PET-OMAD-S (machine-learned potential) run on Sn5Ge4Pb3 (P3m1) finished: arithmetic mean of the Voigt and Reuss shear moduli = 16.97 GPa, aggregate Young's modulus Y (VRH) = 44.76 GPa, stiffness matrix element C11 = 64.12 GPa, stiffness matrix element C12 = 31.30 GPa, stiffness matrix element C13 = 25.37 GPa, stiffness matrix element C33 = 78.28 GPa
PET-MAD-S 1.6 (machine-learned potential) run on Li3OI (Pm-3m, no. 221) finished: arithmetic mean of the Voigt and Reuss shear moduli = 28.55 GPa, aggregate Young's modulus Y (VRH) = 71.37 GPa, stiffness matrix element C11 = 70.18 GPa, stiffness matrix element C12 = 36.28 GPa, stiffness matrix element C44 = 40.48 GPa, Poisson's ratio from the Hill-averaged bulk and shear moduli = 0.250
LDA run on MgSnF6 (Fm-3m) finished: arithmetic mean of the Voigt and Reuss shear moduli = 41.29 GPa, aggregate Young's modulus Y (VRH) = 107.2 GPa, stiffness matrix element C11 = 220.6 GPa, stiffness matrix element C12 = 22.15 GPa, stiffness matrix element C44 = 20.79 GPa
PBEsol run on RbZnSbI6 (P312, no. 149) finished: arithmetic mean of the Voigt and Reuss shear moduli = 4.09 GPa, aggregate Young's modulus Y (VRH) = 10.90 GPa, stiffness matrix element C11 = 22.82 GPa, stiffness matrix element C12 = 11.44 GPa, stiffness matrix element C13 = 8.41 GPa